DFT results

r2SCAN meta-GGA run on self-trapped holes (a peroxide at charge +2) in amorphous InGaZnO4 of low density (5.53 g/cm³), on atoms near (within a few Å of) an O site of the highest valence state, which started with one Ga bond of 1.95 Å and Zn bonds of 1.97, 2.04 and 2.08 Å (remark: a learned potential made the glass; not checked against measurements, and a related check on crystals missed; one site in one model) finished: Ec − ε(2+/0) = 1.08 eV, ε(2+/0) − Ev = 0.19 eV